First-principles data

* O vacancy near the interface of orthorhombic HfO2(100) on amorphous SiO2, o-HfO2, d = 1.8 Å from interface 1, 3 Hf neighbours: TASK (remark: one site in one model; a metastable level in HSE06; the defect moves or rebonds away from this site; the same calculation in HSE06 missed its lab check) CTL (+2/+1) relative to the o-HfO2 VBM 5.52 eV, CTL (+2/-2) relative to the o-HfO2 VBM 4.55 eV
* an O vacancy near the interface of orthorhombic HfO2(100) on amorphous Al2O3, 2.8 Å into the orthorhombic HfO2 from interface 2, at a site bonded to 4 Hf: TASK (remark: one site in one model; a metastable level in HSE06; the same calculation in HSE06 missed its lab check) CTL (+1/0) relative to the o-HfO2 VBM 3.32 eV